{"formula": "Zr₃GeO₈", "sg": "I4̄2m, tetragonal", "xc": "PBE0", "static permittivity": 23}
{"formula": "SrI₄", "sg": "P1̄, triclinic", "case": "temperature: 300", "xc": "Boltzmann equation in PET-MAD, on a structure that the potential relaxed and DFT didn't", "share of the lattice thermal conductivity that is tunnelling between modes at 300 K by the Boltzmann equation in a learned potential [%]": 19.19, "share of the heat-carrying phonons' scattering that is by four-phonon collisions at 300 K by the Boltzmann equation in a learned potential [%]": 11.0, "free path beyond which half of the heat is carried at 300 K by the Boltzmann equation in a learned potential [nm]": 10.0, "lattice thermal conductivity along a at 300 K by the Boltzmann equation in a learned potential [W/(m K)]": 0.51, "lattice thermal conductivity along b at 300 K by the Boltzmann equation in a learned potential [W/(m K)]": 0.40, "lattice thermal conductivity along c at 300 K by the Boltzmann equation in a learned potential [W/(m K)]": 0.33}